Computed values

We ran r2SCAN+rVV10 with HSE06 band edges on antisite Cd on the Cs sublattice in CsYCdSe3 (Cmcm, #63) (in the growth environment that most promotes this defect) and found that its formation energy with Fermi level in mid gap is 1.68 eV.
When a Cu-site vacancy in CuGa2AsS2 (I-4m2, #119) is calculated with r2SCAN with HSE06 band edges, the transition level above valence band (0/-1) is 0.07 eV and the transition level below conduction band (0/-1) is 1.09 eV.